| compound | space group | case | functional | remark | surface energy per unit area [J/m²] |
|---|---|---|---|---|---|
| HfTi2C2N | I4mm | (110) facet, thickness t = 6.6 Å | HSE06 | doubtful: it includes the strain energy of another functional's geometry | 1.51 |
| KCaAs | P4/nmm | (100) facet, thickness t = 12.7 Å | PBEsol | - | 0.52 |
| PbAl2ZrO6 | P-3m1 | (11-20) facet, thickness t = 5.2 Å | r2SCAN | - | 0.69 |
| ordered Sc0.8Ga0.2N | Immm | (010) facet, thickness t = 8.9 Å | r2SCAN | - | 1.21 |
| Y2Pd2In | P4/mbm | (100) facet, thickness t = 3.8 Å | HSE06 | doubtful: it includes the strain energy of another functional's geometry | 1.32 |
| Cs2RuO2Cl4 | I4/mmm | (100) surface, 14.5 Å film | HISS+SOC | doubtful: it includes the strain energy of another functional's geometry | 0.07 |
| HfNiP | Pnma | (010) facet, thickness t = 7.3 Å | rev-vdW-DF2 | doubtful: it includes the strain energy of another functional's geometry | 2.34 |
| Mg4Sc5Ni | P4/mmm | (110) facet, thickness t = 9.0 Å | r2SCAN | - | 1.15 |
| YCoSb2 | P4/nmm | (100) facet, thickness t = 8.5 Å | PBEsol+SOC | doubtful: it includes the strain energy of another functional's geometry | 1.08 |
| NaBGeO4 | I-4 | (100) facet, thickness t = 4.8 Å | SevenNet-0 (machine-learned potential) | - | 0.45 |
| Mg2PtSn | P63/mmc | (11-20) surface, 11.5 Å film | r2SCAN | - | 0.88 |
| magnesium nitride (Mg3N2) | R-3c | (11-20) facet, thickness t = 8.1 Å | r2SCAN | - | 1.68 |